Simulation summary

HfWN2 (P-6m2), neutral O interstitial, 36-atom cell; BLYP; density of states N(E) averaged over approximately E_F ± 0.4 eV: 0.167 states/eV per atom
ordered Hf0.5Ti0.5Si2 (No. 38); revPBE; density of states N(E) averaged over approximately E_F ± 0.4 eV: 0.279 states/eV per atom
ThRu2Ge2 (I4/mmm), neutral Ru-on-Th antisite, 25-atom cell; rVV10; density of states N(E) averaged over approximately E_F ± 0.4 eV: 0.522 states/eV per atom
1T-PtSe2; PBE+D3(BJ); density of states N(E) averaged over approximately E_F ± 0.4 eV: 0.259 states/eV per atom
TiTaO4 (No. 65), point defect Bi_Ta, -1% (100) epitaxial strain ({110} in tetragonal indexing), dopant fraction 1/4; WC (remark: doubtful); density of states N(E) averaged over approximately E_F ± 0.4 eV: 0.313 states/eV per atom; degree of spin polarisation around E_F: 15.63 %; cell spin magnetic moment: 0.656 Bohr magnetons
inverse perovskite La3InN, point defect V_N^{×}, 40-atom host supercell; r2SCAN; density of states N(E) averaged over approximately E_F ± 0.4 eV: 0.591 states/eV per atom
ordered Hf0.5Zr0.5N (No. 129), point defect Zr_Hf^{×}, 32-atom host supercell; PBEsol; density of states N(E) averaged over approximately E_F ± 0.4 eV: 0.304 states/eV per atom
Ta2TiC3 (C2/m); PBEsol; density of states N(E) averaged over approximately E_F ± 0.4 eV: 0.299 states/eV per atom
A15 Ti3Ir, point defect Ti_Ir^{×}, 32-atom host supercell; LAK (remark: doubtful: the average over energy may be far from the value at the Fermi level itself, and can even change the other way); density of states N(E) averaged over approximately E_F ± 0.4 eV: 1.192 states/eV per atom
TaVC (P3m1); PW91+U; density of states N(E) averaged over approximately E_F ± 0.4 eV: 0.436 states/eV per atom
B2 IrAl, point defect V_Al^{×}, 32-atom host supercell; PBE (remark: doubtful); density of states N(E) averaged over approximately E_F ± 0.4 eV: 0.134 states/eV per atom
HfNbCN (No. 160), point defect Zr_Hf, dopant: Zr, 14.3%; AM05; density of states N(E) averaged over approximately E_F ± 0.4 eV: 0.321 states/eV per atom